1. YNbSi (yttrium niobium silicide) (I4/mmm, #139), (100) face, slab thickness = 7.9 Å: optPBE-vdW D(E) averaged from about 0.2 eV below to about 0.2 eV above E<sub>F</sub> 1.200 states/eV per atom
2. YbPd<sub>2</sub>Si (ytterbium palladium silicide) (Pnma, #62), (010) face, slab thickness = 10.3 Å: HSE D(E) averaged from about 0.2 eV below to about 0.2 eV above E<sub>F</sub> 0.383 states/eV per atom
3. CaLaZnIn intermetallic, film with its surfaces parallel to the (110) planes, ~8 Å thick, outermost Ca replaced by Ba: GGA-PBEsol (remark: doubtful) D(E) averaged from about 0.2 eV below to about 0.2 eV above E<sub>F</sub> 0.702 states/eV per atom
4. BaCuGa<sub>2</sub> intermetallic (Cmcm, #63), (001) face, slab thickness = 10.6 Å: HSE D(E) averaged from about 0.2 eV below to about 0.2 eV above E<sub>F</sub> 0.327 states/eV per atom
5. Mg<sub>4</sub>YCu<sub>2</sub> intermetallic (R-3m, #166), (10-11) face, slab thickness = 8.1 Å: DFT-LDA D(E) averaged from about 0.2 eV below to about 0.2 eV above E<sub>F</sub> 0.624 states/eV per atom
6. PdNiAu<sub>6</sub> intermetallic (I4/mmm, #139), (100) face, slab thickness = 4.0 Å: HSE D(E) averaged from about 0.2 eV below to about 0.2 eV above E<sub>F</sub> 0.253 states/eV per atom, largest local magnetic moment (spin contribution) 1.024 Bohr magnetons
7. CrN (chromium nitride) (P6<sub>3</sub>/mmc, #194): GGA-PBEsol D(E) averaged from about 0.2 eV below to about 0.2 eV above E<sub>F</sub> 0.666 states/eV per atom
8. Sc<sub>4</sub>IrNi<sub>2</sub> intermetallic (R-3m, #166), (0001) face, slab thickness = 21.5 Å: HSE D(E) averaged from about 0.2 eV below to about 0.2 eV above E<sub>F</sub> 0.372 states/eV per atom
9. ordered Hf<sub>0.8</sub>Zr<sub>0.2</sub>C(110) slab (I4/m, #87), slab thickness = 10.3 Å: GGA-PBEsol D(E) averaged from about 0.2 eV below to about 0.2 eV above E<sub>F</sub> 0.157 states/eV per atom
10. Ir<sub>5</sub>Rh<sub>4</sub> intermetallic (Immm, #71), (001) face, slab thickness = 11.4 Å: GGA-PBEsol D(E) averaged from about 0.2 eV below to about 0.2 eV above E<sub>F</sub> 1.159 states/eV per atom
11. Ba3O (Cmme), (110) surface, 6.0 Å film: r²SCAN D(E) averaged from about 0.2 eV below to about 0.2 eV above E<sub>F</sub> 1.287 states/eV per atom
12. Cr<sub>3</sub>NAs(100) slab (I4/mcm, #140), slab thickness = 10.5 Å: r2SCAN+rVV10 (remark: doubtful: the cells may be in different spin or electronic states, so their differences needn't come from the stated change) D(E) averaged from about 0.2 eV below to about 0.2 eV above E<sub>F</sub> 0.389 states/eV per atom, spin polarization around the Fermi energy 54.63 %, largest local magnetic moment (spin contribution) 2.914 Bohr magnetons